DFT results

bare C54 TiSi2(001) surface, reaction HfCl4 → HfCl3* + Cl* at a full inhibitor layer of 3-hexyne (bound by hexyne → C6H9* + H*; 2.6 per nm²), 1.57 nm² supercell / rev-vdW-DF2//r²SCAN+rVV10 (remark: not checked against measurements; an unconfirmed saddle; other bonds change too; the slab has a lower form) / transition-state energy relative to the separated reactants 0.87 eV / reaction barrier from the adsorbed state 1.24 eV / ΔETS, inhibited minus uninhibited surface, each at its best site 4.09 eV
SiCl2F* → SiClF* + Cl* on the Si-terminated (10-11) surface of hexagonal MoSi2 / rev-vdW-DF2 (remark: not checked against measurements) / reaction energy E_rxn, non-interacting separate adsorbates -0.66 eV
non-crystalline SiO2 with 4.1 surface OH groups per square nanometer, reaction O-[C3H9Si]* + ZrCl4 → O-ZrCl3* + [C3H9Si]Cl at a full inhibitor layer of (dimethylamino)trimethylsilane (bound by SiMe3(NMe2) + H* → SiC3H9* + C2H7N; 2.8 per nm²), less one molecule per cell,, 1.45 nm² supercell / r²SCAN+rVV10 (remark: one patch of a glass that a learned potential made; the slab has a lower form) / Bader charge of the reacting O atom at the transition state -1.57 e / Bader charge of the reacting Si atom at the transition state 2.84 e / Bader charge of the reacting Zr atom at the transition state 2.51 e / Bader charge of the reacting Cl atom at the transition state -0.65 e
free pair of neutral magnesium and iron atoms, lowest state found, E(AB) − E(A) − E(B) / scalar-relativistic Hartree-Fock (remark: not checked against measurements) / two-body interaction energy at 1 Å separation 61.46 eV / two-body interaction energy at 1.1 Å separation 40.49 eV / two-body interaction energy at 1.2 Å separation 27.18 eV / two-body interaction energy at 1.3 Å separation 18.83 eV / two-body interaction energy at 1.4 Å separation 13.60 eV / two-body interaction energy at 1.5 Å separation 10.20 eV
Al monovacancy diffusion within the plane of the Σ3(112)[1-10] STGB in IrAl (CsCl prototype) / r²SCAN (remark: not checked against measurements) / segregation energy relative to the same defect in bulk IrAl (negative = favourable) 0.37 eV
β-silicon nitride, (Al_{Si} + C_{N}) complex, charge 0, on the N site with 3 Si at 1.73 Å, atom: N with 2 Si at 1.66 to 1.68 Å and 1 Al at 1.82 Å, 1.8 Å from the defect / r²SCAN ΔSCF (remark: such values missed their lab check) / ΔEB(N 1s) relative to the same site in the perfect lattice -0.99 eV / ΔEB(N 1s) relative to the perfect-crystal N site average -0.88 eV / N 1s BE shift due to initial-state effects, relative to the same lattice site in the pristine bulk -1.05 eV / final-state contribution to the N 1s core-level shift relative to the same site in the perfect crystal 0.06 eV
monoclinic hafnium dioxide in P21/c, No. 14, C_{O}, O site with 4 Hf ligands, mean bond length 2.20 Å, net spin moment 1 μB when the charge is +1 and 0 μB when it is 0, metastable geometry at charge +1 / HISS (remark: one charge is never the lowest (negative U); the host also self-traps holes; such values missed their lab check) / vertical transition energy for radiative hole capture, initial charge state 0 2.18 eV / Franck-Condon photoionization energy for hole release from charge +1 4.74 eV
sinoite (disilicon dinitride oxide), V_{O}, charge 0, atom: Si with 3 N at 1.75 to 1.76 Å, 1.4 Å from the defect / r²SCAN (remark: the vacancy's electrons may be shared out unevenly) / ground-state Bader charge of Si 2.30 e / defect-induced change in the Bader charge on silicon -0.83 e
amorphous Al2O3 between TaN(001) electrodes with 4.8 more O per nm², O atom (bonded to 3 Al at 1.81 to 1.82 Å; 3.7 Å into the amorphous Al2O3 from the electrode's outer plane) in a stack / PBEsol ΔSCF on r²SCAN geometries (remark: atoms' shifts narrowly missed their lab check; one small model of the interface; the stack has a lower, rebuilt form; the oxide's binding energies are probably too high) / Fermi-level-referenced O 1s binding energy (calibrated with one measured line) 532.48 eV
isolated Cu adatom on 2 ML of pseudomorphic Ru on Ir(111) / transition-state theory on PBEsol with r²SCAN+rVV10's prefactor (remark: not checked against measurements; the added element's arrangement is assumed) / surface-diffusion hop rate per path, lowest-barrier direction, 25 °C 1.6e+10 s⁻¹ / surface-diffusion hop rate per path, lowest-barrier direction, 100 °C 4.4e+10 s⁻¹
INT2 for Al–O bond cleavage in Al(OH)F(H2O)-OAl(OH)2(H2O) (Al2O3 cluster model) by aqueous HF2⁻, 3 further explicit waters, etchant at 1 mol/L, a path on which the metal first binds the new group; at this point: with the bond whole and a new group other than water on the metal / B3LYP-D4/C-PCM / Al-O bond distance (bond to the leaving group) 1.948 Å
in-plane O_S + V_S pair in a suspended 2H-MoS2 monolayer / r²SCAN+rVV10 + SOC (remark: such values missed their lab check) / (0/+) CTL above the VBM -0.23 eV / donor ionization energy (0/+) 1.96 eV / position of the +1/0 defect transition level relative to E_vac -6.35 eV / acceptor ionization energy (-/0) 1.53 eV / (-/0) CTL below the CBM 0.20 eV / position of the 0/-1 defect transition level relative to E_vac -4.60 eV